Within r2SCAN with half a core hole, an O atom (of a hydroxyl; neighbours Zn at 1.97 Å (which has 4 O), Zn at 1.99 Å (5 O); H at 0.972 Å; 0.97 Å from the defect) at interstitial H (charge +1; as a hydroxyl; nearest metals Zn at 2.4 Å, Zn at 2.5 Å, In at 2.7 Å, Ga at 2.7 Å and Zn at 2.8 Å) in a-InGaZnO4 cooled at a rate of 3 × 10¹² K/s (broadening of 1 eV, energy axis shifted so the ZnO peak matches experiment) (remark: not checked against measurements; a learned potential made the glass; includes a lasting rearrangement of the glass) is found to have a cross section at the 1st of 3 maxima in the O K-edge NEXAFS spectrum of 1.28 Mb, a peak absorption cross section at the oxygen K edge (2nd peak out of 3) of 0.79 Mb and a maximum cross-section of the 3rd of 3 peaks in the O K-edge absorption spectrum of 0.62 Mb.